O3 adsorbed on Ir(211) precovered with 1.6 hfac per nm², 1.82 nm² cell, hfac: hexafluoroacetylacetonate by rev-vdW-DF2 (remark: an adsorbed state may be short-lived; only a state on top of the layer, and a chemisorbed one may have been missed; it may split as it lands) → r_max(O–O), adsorbate-internal bonds 1.29 Å